CoHPO₃·H₂O (space group Pnma, orthorhombic)
functional: r²SCAN+U+rVV10
formation energy: -1.46 eV per atom

MnAl2SnN4 (space group I-4)
functional: r²SCAN
bulk modulus: 174 GPa

rock-salt thorium nitride (space group Fm3̄m, cubic), (100) slab
functional: r²SCAN+rVV10
work function: 2.53 eV
experimental value: ThN (Fm-3m): work function = 3.1 eV

ScZr₇Al₆ (space group P6̄m2, hexagonal), (202̄3) slab
functional: r²SCAN
surface energy: 1.95 J/m²